Simulation summary

GGA-PBEsol run on TaCu2Al (space group P4mm), (110) surface, 4.0 Å film finished: calculated band gap = 0.00 eV
r²SCAN+D3(BJ)-ATM run on Pd5Hf3(110) surface (space group P4/mmm, #123), 7.2-Å-thick slab finished: calculated band gap = 0.00 eV
mBJ run on AgIn2AsTe2 (space group I-4m2) finished: calculated band gap = 0.48 eV
BEEF-vdW run on Mo4W2Nb(100) surface (space group Fmmm, #69), 7.9-Å-thick slab finished: calculated band gap = 0.00 eV
DFT-LDA run on PdZrSrTe3(010) surface (space group P2_1/m, #11), 4.1-Å-thick slab finished: calculated band gap = 0.67 eV
HSE06 hybrid DFT run on Au3Ba2 (space group R-3m, #166) finished: calculated band gap = 0.00 eV
vdW-DF2 run on Al2ZnCu3(001) surface (space group Imma, #74), 18.8-Å-thick slab finished: calculated band gap = 0.00 eV
r2SCAN meta-GGA run on Rh3Ir7(010) surface (space group C2/m, #12), 3.8-Å-thick slab finished: calculated band gap = 0.00 eV